Computed values

According to r²SCAN, gamma-Sr2GeSe4 (-2.25% biaxial strain in the (001) plane) has a total (electronic + ionic) dielectric constant of 10.9.

At the DSH+SOC level, Tl2PdCl3Br (Amm2) (-0.8% uniaxial strain along [001]) shows a computed E_gap of 3.27 eV.

According to AM05, Sr3CaS3O (No. 38) has a CBM effective mass of 0.56 m0.

At the MACE-MPA-0 (machine-learned potential) level, YScCu6 (No. 123) shows a lowest q = 0 optical phonon frequency ν_opt (minus sign if imaginary) of -71.99 cm^-1.

At the LAK level, Pb2CdSSe2 (No. 107) (remark: doubtful: it includes the strain energy of another functional's geometry) shows a formation enthalpy of -0.69 eV per atom.

At the GGA-PBEsol level, BeZn3Te4 (No. 121) (+1% biaxial strain in the (001) plane) shows a lowest q = 0 optical phonon frequency ν_opt (minus sign if imaginary) of 60.12 cm^-1, an average high-frequency dielectric constant of 8.647, a mean long-wavelength refractive index of 2.941 and a Δn (ne − no) of -0.036.

According to HSE, indium niobate (No. 13) has a computed E_gap of 4.86 eV.

According to r²SCAN, BaIrGe2 (No. 166) has a lowest q = 0 optical phonon frequency ν_opt (minus sign if imaginary) of 48.12 cm^-1.

According to OFR2, Fe2Co (No. 139) (at 12 GPa) has a density of states within about 0.2 eV of the Fermi energy of 0.474 states/eV per atom, an average Fermi velocity of 4.780 10⁵ m/s, a spin polarization ratio near the Fermi energy of -44.35 % and a largest local magnetic moment (spin contribution) of 2.625 μ_B.

According to PET-MAD-S 1.6 (machine-learned potential), Fr2PI4Br (No. 107) has a θD from the mean sound velocity of 100.5 K.

According to LDA, La4SnS3 (No. 139) has a computed E_gap of 0.00 eV.

At the PET-OMat-S (machine-learned potential) level, NaAgSe (No. 216) shows a lowest q = 0 optical phonon frequency ν_opt (minus sign if imaginary) of 74.59 cm^-1.

At the MACE-MPA-0 (machine-learned potential) level, Sr2IrH5 (No. 107) shows a polycrystalline shear modulus in the Voigt-Reuss-Hill approximation of 25.36 GPa, a VRH Young's modulus of 64.77 GPa, an elastic modulus C11 of 77.23 GPa, an elastic modulus C12 of 33.92 GPa, an elastic modulus C13 of 30.51 GPa and an elastic modulus C33 of 91.98 GPa.

According to MACE-MPA-0 (machine-learned potential), B2 PdAl (Pm-3m) (+3.38% shear strain between [110] and [001]) has a lowest q = 0 optical phonon frequency ν_opt (minus sign if imaginary) of 189.1 cm^-1.

According to TASK, BaCaIn2Al2Te8 (P422) has a CBM effective mass of 0.23 m0.

At the r²SCAN level, Ta2Nb2Pt (No. 8) (+3.6% uniaxial strain along [010], other dimensions held) shows a lowest q = 0 optical phonon frequency ν_opt (minus sign if imaginary) of 85.42 cm^-1.